Simulation summary

Q: What does hybrid DFT (HSE06) give for CuGaOS (space group P21/c)?
A: The theoretical minimum direct band gap is 1.426 eV and the median photon energy hν for optical transitions is 6.917 eV.

Task: estimate the hybrid DFT (HSE06) result for ordered Hg0.75Zn0.25Se0.75Te0.25 (space group Pm) (using the Cd3ZnSe3Te cell parameters).
Answer: theoretical minimum direct band gap 0.374 eV

Task: estimate the WC result for SrTlO6I (space group P312) (under uniaxial strain of -2% in the [1-100] direction).
Answer: theoretical minimum direct band gap 1.873 eV

Q: What does HSEsol give for LiN3 (space group R-3m)?
A: The theoretical minimum direct band gap is 5.397 eV and the reciprocal of the direction-averaged inverse hole effective mass is 1.867 m_0.

Task: estimate the HSE06+D3 result for paraelectric thiourea (CH4N2S) (under uniaxial strain of +1.2% in the [001] direction).
Answer: theoretical minimum direct band gap 4.638 eV

Task: estimate the hybrid DFT (HSE06) result for K2CaPbI6 (space group Fm-3m) (on the lattice of K2CaPbBr6).
Answer: theoretical minimum direct band gap 3.820 eV, reciprocal of the direction-averaged inverse hole effective mass 0.902 m_0 and median photon energy hν for optical transitions 7.018 eV

Q: What does DFT-PBEsol give for BaZn7O8 (space group P3m1)?
A: The theoretical minimum direct band gap is 0.892 eV.

Task: estimate the LAK result for 15R-zinc sulfide (space group R3m).
Answer: theoretical minimum direct band gap 3.135 eV
Experimentally, ZnS (cubic, F-43m) has a band gap of 3.68 eV (298 K).

Q: What does r²SCANh give for Al3BAs4 (space group Cm) (using the Ga3BAs4 cell parameters)?
A: The theoretical minimum direct band gap is 1.717 eV.

Q: What does HSE06+D3(BJ) give for IBrCl2 (space group P-1)?
A: The theoretical minimum direct band gap is 2.554 eV, the reciprocal of the direction-averaged inverse hole effective mass is 2.134 m_0, the shear modulus (VRH average) is 5.90 GPa, the Hill Young's modulus E_H is 14.96 GPa and the Poisson's ratio from the Hill-averaged bulk and shear moduli is 0.268.

Q: What does evGW0@PBEsol give for AgTeO3 (space group P21/m)?
A: The theoretical minimum direct band gap is 2.834 eV.

Task: estimate the RS-DDH result for C6H6BrN (space group P21/m) (pressurized to 3 GPa).
Answer: theoretical minimum direct band gap 5.835 eV

Task: estimate the PBEsol0 result for C16H8F2N2S2 (space group P21/c).
Answer: theoretical minimum direct band gap 1.557 eV

Q: What does hybrid DFT (HSE06) give for Sr2HgAsSb (space group Cmc21) ((001) in-plane biaxial strain of +1%)?
A: The theoretical minimum direct band gap is 0.446 eV, the energy relative to the unstrained structure is 1.532 meV/atom and the average in-plane normal stress (+ tensile, − compressive) is 0.818 GPa.

Q: What does hybrid DFT (HSE06) give for ST12 silicon?
A: The theoretical minimum direct band gap is 2.023 eV.
Experiment gives Si (Fd-3m) a smallest direct gap of 3.48 eV.

Task: estimate the DFT (LDA) result for Ta2S5 (space group C2/c).
Answer: theoretical minimum direct band gap 0.474 eV